| Formula | Symmetry | Functional | Nearest neighbours (Fe–H) [Å] | Nearest neighbours (Zr–H) [Å] | Nearest neighbours (H–H) [Å] |
|---|---|---|---|---|---|
| Zr<sub>2</sub>FeH<sub>5</sub> | P4/ncc | r²SCAN | 1.66 | 2.04 | 2.07 |